When Hf1 O6 Ru1 Zn1 (space group #113) is calculated with DFT (r2SCAN), the D(E_F) is 0.177 per eV per atom.

When Se5 Zr3 (space group #2) (no spin) is calculated with r2SCAN+rVV10, the D(E_F) is 0.31 per eV per atom.

When Ir1 O3 V1 (space group #162) is calculated with r2SCAN+U, the D(E_F) is 0.32 per eV per atom.

When Al2 Co1 Si1 (space group #11) is calculated with DFT (r2SCAN), the D(E_F) is 0.263 per eV per atom.

When Li4O (space group P-3m1) is calculated with DFT (r2SCAN), the D(E_F) is 0.18 per eV per atom.

When B1 In2 (space group #5) is calculated with DFT (r2SCAN), the D(E_F) is 0.26 per eV per atom.

When C1 Eu1 Ni3 Sm4 (space group #63) is calculated with DFT (r2SCAN), the D(E_F) is 0.58 per eV per atom.

When B16 Fe1 Mn3 (space group #10) is calculated with DFT (r2SCAN), the D(E_F) is 0.07 per eV per atom.